CuCd2GaTeS3 (Cm) / HSE12s (remark: doubtful: it includes the strain energy of another functional's geometry) / energy of mixing from CuCd2GaTe4 and CuCd2GaS4 in the I-42m structure: 30.03 meV/atom
GaCd2CuTe2S2 (C2, monoclinic) / r2SCAN+D3(BJ) (remark: doubtful: it includes the strain energy of another functional's geometry) / energy of mixing from CuCd2GaTe4 and CuCd2GaS4 in the I-42m structure: 26.76 meV/atom
GaCd2CuTe3S (Cm, monoclinic) / GGA-PBEsol / energy of mixing from CuCd2GaTe4 and CuCd2GaS4 in the I-42m structure: 19.98 meV/atom